With PBEsol, we obtain for P42/nmc-phase HfO2 with 6.25% Y cation substitution, charge-compensated by vacancies on 1.56% of O sites, plus uncompensated vacancies on another 3.12% of O sites (fully relaxed, single Hf30Y2O61 SQS) (remark: not checked against measurements; the cell is held, and may deform if free) a mean optical permittivity of 5.51. Calculations on the Σ53 (720)[001] symmetric tilt grain boundary in fcc Ir with r2SCAN yield a shortest Ir-Ir distance of 2.34 Å. With r2SCAN-D4/SMD//B3LYP-D4 with no outer waters, we obtain for the aqueous conversion of [Fe(C2H4NO2)(H2O)4]²⁺ (octahedral, sextet, ligand bound by 1 O on N and 1 carbonyl O, protonated at amide N) to [Fe(C2H4NO2)(H2O)5]²⁺ (pentagonal bipyramidal, sextet, ligand bound by 1 O on N and 1 carbonyl O, protonated at amide N) (balanced by liquid water; ligand, in any protonation state: acetohydroxamate) (remark: not checked against measurements) a standard Gibbs energy change at 25 °C of 16.1 kJ/mol. With transition-state theory on HSE06-D3(BJ)//r2SCAN+rVV10, we obtain for the reaction O-H* + HfCp(NMe2)3 → O-Hf(C5H5)(NMe2)2* + HNMe2 (HfCp(NMe2)3 = (cyclopentadienyl)tris(dimethylamido)hafnium) on amorphous MoO3 with 4.1 OH/nm² (model of the native oxide on Mo) (1.46 nm² supercell, gas pressure 10 Pa) (remark: not checked against measurements; an upper limit; one patch of a glass that a learned potential made) a Arrhenius activation energy of desorption of the gaseous product (250 °C) of 0.56 eV and a log10 of the rate constant of desorption of the gaseous product in s⁻¹ (250 °C) of 12.7. With LDA, we obtain for t-phase Hf0.5Zr0.5O2 (P42/nmc) with 12.5% Lu (cation-site basis) and 3.12% compensating O vacancies (O-site basis) (fully relaxed, single Hf14Zr14Lu4O62 SQS) (remark: not checked against measurements) a mean optical permittivity of 5.26. With HISS, we obtain for interstitial H in amorphous In-Ga-Zn oxide (In:Ga:Zn = 3:1:1) (168-atom sample no. 8) (remark: a learned potential made the glass; not checked against measurements; the trap may ionise in a larger cell) a transition level below conduction band (+1/-1, between each charge's most stable site) of -0.66 eV. Calculations on ZrO2 (polar orthorhombic, Pca2_1) co-doped with Gd on 6.25% and Ti on 3.12% of cation sites, with charge-compensating vacancies on 1.56% of the O sublattice (fully relaxed, single Zr29Gd2TiO63 SQS) with HSE06 (remark: not checked against measurements; uncertain, as one strain is very soft) yield a Hill bulk modulus of 157 GPa and a Hill shear modulus of 86 GPa. With LC-ωPBE-D3(BJ)/SMD//B3LYP-D4, we obtain for the aqueous oxidation of the Si-Si bond of SiH(GeH3)(SiH3)-SiH3 (a cluster model of SiGe) by HO2⁻ (3 further explicit waters, etchant at 1 mol/L, multistep oxidation) (remark: this method missed its lab check; the vibrations don't confirm a saddle) a Gibbs energy of the first transition state relative to the separated reactants (Si-O forms, 25 °C) of 39.2 kJ/mol. With r2SCAN+rVV10, we obtain for RuCpEt(CO)2 adsorbed on Mo(110), with half a layer of O in threefold hollows (2×1) (coverage 0.89 per nm², intact) a shortest bond from adsorbate C to surface Mo of 2.26 Å, a shortest bond from adsorbate O to surface Mo of 2.18 Å, a largest change in C-O bond length on adsorption of 0.134 Å and a largest change in Ru-C bond length on adsorption of 0.058 Å. Calculations on an O atom (neighbours Ga at 1.83 Å (which has 4 O), Zn at 1.89 Å (4 O), Zn at 2.20 Å (4 O), In at 2.30 Å (6 O); 2.82 Å from the defect) at an O vacancy holding two H (charge +1; as two H on metals; the missing O was bonded to 1 Ga and 2 Zn; nearest metals Zn at 1.7 Å, Zn at 2.6 Å, Ga at 3.5 Å, Zn at 3.5 Å and Zn at 3.5 Å) in non-crystalline InGaZnO4 with LAK on r2SCAN geometries (remark: a learned potential made the glass; this form is never the stable one in HSE06) yield an isotropic ¹⁷O hyperfine coupling of -25.2 MHz, a principal ¹⁷O hyperfine value (smallest in size) of -17.7 MHz, a principal ¹⁷O hyperfine value (middle in size) of -18.0 MHz and a principal ¹⁷O hyperfine value (largest in size) of -39.8 MHz. With RPBE on r2SCAN geometries, we obtain for vacancy-mediated migration of Cu in RuTi (Pm-3m, no. 221) (Ti-site substitutional–vacancy pair, vacancy also on the Ti site) (remark: not checked against measurements; may not be converged with the cell's size) a solute-vacancy binding energy (positive if they attract) of -0.37 eV. Calculations on an ordered monolayer of the phosphonic acid C18H39O3P (R-PO(OH)2 → RPO3H* + ½ H2, R = octadecyl) on bare Cu(111) (5.21 molecules per nm², 2 per cell) with rev-vdW-DF2 (remark: not checked against measurements) yield a reaction energy per molecule (from the uncoated surface and the gas, negative if favourable) of -2.75 eV, a reaction energy per area (from the uncoated surface and the gas, negative if favourable) of -14.3 eV/nm² and a work function of the uncoated surface of 5.08 eV. With HSE06, we obtain for a Ga dangling bond (backed by three N) near the interface of SiO2 on the polar faces of GaN (0.7 Å into the GaN from interface 1, the Ga face, (0001), of GaN against SiO2) (remark: one site in one model; this method failed its lab check on Si and SiC) a transition level above valence band of GaN (+1/0) of 3.00 eV. Calculations on the reaction Al(CH3)Cl2* → AlCl2* + CH3* on Al/Sc-terminated Al3Sc(111) with r2SCAN+rVV10//rev-vdW-DF2 (remark: this method puts whole depositions too far uphill) yield a reaction energy (each species adsorbed separately) of 0.16 eV. Calculations on interstitial-type H defect near the boundary of non-crystalline HfO2 on non-crystalline SiO2 (5.5 Å deep in the amorphous HfO2 measured from interface #2, number of bonds: 1 to O for charge +2 e, 3 to Hf for charge -1 e) with TASK (remark: one site in one model; one charge is only metastable; a charge may be bound only by the small cell; the same calculation in HSE06 missed its lab check) yield a transition level above valence band of amorphous HfO2 (+2/+1) of -1.15 eV. With HSE06 ΔSCF on r2SCAN geometries, we obtain for C on N's site next to interstitial H in Si2N2O (Cmc21) (charge 0, atom: N with 3 Si at 1.73 to 1.74 Å, 2.7 Å from the defect) (remark: such values missed their lab check) a core-level N 1s binding-energy shift (relative to the perfect crystal) of 0.15 eV. With ωB97M-V//ωB97X-D3(BJ), we obtain for the gas-phase dissociation SiMeBr3⁺ → SiMeBr2⁺ + Br (remark: not checked against measurements) a dissociation energy at 0 K of 0.98 eV. With RPBE on rescaled rev-vdW-DF2 geometries, we obtain for substitutional Pt at the Si site 1.6 Å below the Ni/Si-terminated NiSi(010) surface (c > a > b cell setting) (remark: the same calculation in rev-vdW-DF2 missed its lab check on pure metals; a host atom moved far off its site) a substitution energy (Pt taken from solid Pt, Si returned to solid Si) of 0.36 eV and a segregation energy (from the like site 5.0 Å deep, negative if this site is favored) of -1.02 eV. Calculations on perovskite (SrTiO3)_4 containing 3 substitutional Ba at Sr positions (lowest arrangement found, (001) film at +2% biaxial strain, space group Pmm2, pseudocubic axes a ≤ b, single domain at 0 K and fixed strain) with PBEsol (remark: the same calculation in r2SCAN+rVV10 missed its lab check; for one orientation of the dopants; the cell is polar, so this may be a frozen ferroelectric's response; omits the quantum motion that keeps real SrTiO3 non-polar) yield a permittivity between fields of ±1 MV/cm (normal to the film) of 106, a polarization induced by 1 MV/cm (normal to the film) of 9.33 μC/cm² and an energy density stored at 1 MV/cm (normal to the film) of 4.37 J/cm³. Calculations on the reactant complex of the gas-phase ligand exchange Nb((CH3)3CN)(N(CH3)2)3 + BH3 → NbH((CH3)3CN)(N(CH3)2)2 + BH2N(CH3)2 (singlet) with ωB97X-D3(BJ) yield a Nb-N distance (bond that the reaction breaks) of 1.97 Å, a Nb-N Mayer bond order (bond that the reaction breaks) of 1.03, a B-H distance (bond that the reaction breaks) of 1.26 Å, a B-H Mayer bond order (bond that the reaction breaks) of 0.71, a Nb-H distance (bond that the reaction forms) of 2.12 Å and a Nb-H Mayer bond order (bond that the reaction forms) of 0.28. Calculations on interstitial H in Cu2O (Pn-3m) with HSE06 yield a zero phonon line (hole capture at charge -1) of 1.59 eV, a relaxation energy (hole capture at charge -1) of 0.37 eV, a mean phonon energy (hole capture at charge -1) of 34 meV, a classical barrier to nonradiative capture (hole capture at charge -1) of 1.00 eV, an emission peak if radiative (hole capture at charge -1) of 1.22 eV and an emission width at 300 K (hole capture at charge -1) of 0.35 eV. Calculations on a Sr_In center in InP with HSE06 (remark: a charge may not be stable; not checked against measurements) yield a zero phonon line (electron capture at charge 0) of 1.19 eV, a relaxation energy (electron capture at charge 0) of 0.37 eV, a mean phonon energy (electron capture at charge 0) of 19 meV, a lower bound on the Huang Rhys factor (electron capture at charge 0) of 19.7, a classical barrier to nonradiative capture (electron capture at charge 0) of 0.46 eV and an emission peak if radiative (electron capture at charge 0) of 0.82 eV. Calculations on one NH3 molecule in phosphosilicate glass (PSG) with P:Si = 1:8 (Si32P4O74 model) (limiting constriction of one cell, 8 Si/1 P/9 O ring, centered 1.62 Å from the closest atom of the pristine network, d_min(N–Si) = 1.88 Å) with r2SCAN+rVV10 (remark: the glass is a bond-switching model; a lower path may be missing) yield a length of the hop over the barrier of 3.1 Å, a largest net move of an atom of the glass in the hop over the barrier of 1.1 Å, a barrier of that single hop from its shallower side (at coarser settings) of 0.48 eV and a barrier of that single hop from its deeper side (at coarser settings) of 0.92 eV. Calculations on a recoiling N atom in Si3N4 (β-Si3N4, site on a C3 axis, CN = 3 (Si), 182-atom cell, T = 0 K, E_PKA = 14.3 eV, initial velocity ≈3° off [-1010], 50° from a PKA→neighbor bond, impact parameter b = 1.3 Å to Si at 1.1 Å along the path, one MD run) with r2SCAN molecular dynamics yield a number of vacant N sites left of 0.00, a number of vacant Si sites left of 0.00, a number of atoms left out of place (interstitial, shifted or on another element's site) of 1, a number of atoms that took a like atom's site of 0.00 and a final distance of the struck atom from its site of 1.4 Å. Calculations on a-Al2O3/a-InGaZn4O7 interface with a nearby oxygen vacancy (3.0 Å from interface 2 in a-Al2O3, coordinated by 3 Al) with HSE06 (remark: one site in one model; one charge is only metastable; includes a wider rearrangement of the stack; not converged with the cell's size; a lower structure may be missing; this method missed its lab check; includes rebonding) yield a mass-weighted displacement ΔQ between the charge states (+2/0) of 17.9 amu^½ Å. With PBE0-D3(BJ), we obtain for the gas-phase reaction GeMe3(CH2Ph) → GeMe3 + CH2Ph a bond dissociation enthalpy at 298 K of 277.8 kJ/mol and a reaction entropy at 298 K and 1 bar of 184 J/(mol K). With PBEsol (partly with r2SCAN force constants) + T-matrix and Boltzmann transport, we obtain for Zn on C's site in 3C-SiC (F-43m) (charge +4, Zn relaxed off the site, like an interstitial beside a vacancy, no free-carrier scattering) (remark: the same calculation in r2SCAN missed its lab check on dopants that give free carriers; the defect's scattering is probably a little low; may not be converged in the phonon mesh; from a small supercell, whose images affect the defect strongly) a lattice thermal conductivity at 300 K (1e17 defects/cm³) of 479 W/(m K), a lattice thermal conductivity at 300 K (1e18 defects/cm³) of 449 W/(m K), a lattice thermal conductivity at 300 K (1e19 defects/cm³) of 330 W/(m K) and a lattice thermal conductivity at 300 K (1e20 defects/cm³) of 153 W/(m K). With PBEsol ΔSCF on r2SCAN+rVV10 geometries, we obtain for an O atom (in C2H6AlO; bonded to H and Al; accepting an H bond from O) of the adsorbed product of the step O-AlEt2* + H2O → O-AlEt(OH)* + C2H6 (earlier: AlEt3 monomer binds at O-H and loses Et as C2H6) on hydroxylated α-Al2O3(0001) (15.3 bridging OH/nm²) (0.73 nm⁻² coverage) (remark: not checked against measurements; the product may have lower forms) a core-level O 1s binding-energy shift (relative to O bonded to 2 H in gaseous H2O) of -3.98 eV. Calculations on the gas-phase reaction ScCl3 → ScCl2 + Cl with PBE0-D3(BJ) (remark: not checked against measurements) yield a reaction enthalpy at 298 K of 492.3 kJ/mol and a reaction entropy at 298 K and 1 bar of 135 J/(mol K). With PBE0-D3(BJ), we obtain for the gas-phase reaction Al(CH3CH(CH2)CH3)2Cp → AlH(CH3CH(CH2)CH3)Cp + CH3C(CH2)CH3 (remark: the same calculation in ωB97M-V missed its lab check) a reaction enthalpy at 298 K of 111.1 kJ/mol and a reaction entropy at 298 K and 1 bar of 180 J/(mol K). With PBE0-D3(BJ), we obtain for the gas-phase reaction Al(CH3CH(CH3)O)Cl2 → Al(CH3)Cl2 + CH3CHO (remark: the same calculation in ωB97M-V missed its lab check on main-group barriers; the saddle lies below the separated products) an activation enthalpy at 298 K (one step) of 135.3 kJ/mol and an activation entropy at 298 K and 1 bar (one step) of 2 J/(mol K). With ωB97M-V/C-PCM//B3LYP-D4, we obtain for the HF2⁻-induced splitting of the Si–Si linkage in Si(SiH3)F2-SiH3 (a molecular model of silicon) in water with NH4⁺ present (associative route in 1 M pre-associated etchant with 3 extra explicit solvent waters) (remark: this method missed its lab check; in ωB97M-V/SMD it lies below a neighboring minimum, so is no barrier from that side) a Gibbs energy of the fourth transition state relative to the separated reactants (2 H transfers, 25 °C) of 47.8 kJ/mol.